DFT results

Calculations on an isolated slab with 6 metal-atom layers built from bulk antipolar Pbca Hf0.5Zr0.5O2 in the (100) orientation (hkl relative to a 10.0 Å × 5.2 Å × 5.1 Å cell, alternating Hf and Zr cation planes, each surface covered with 1 HF per 27 Å² cell) with r2SCAN+rVV10 (remark: not checked against measurements) yield an in-plane surface stress τ in the direction of the 5.06 Å cell vector (positive in tension) of -2.60 N/m, an in-plane surface stress normal to the 5.06 Å lattice vector (positive = tensile) of 0.26 N/m and a surface shear stress magnitude along the 5.06 Å cell vector of 0.02 N/m.